DFT results

reaction hfac* + O* → CF3C(O)CC(CF3)O* + OH* on Cu(111), hfac: hexafluoroacetylacetonate
functional: RPBE//rev-vdW-DF2
activation barrier from the separately adsorbed reactants: 0.87 eV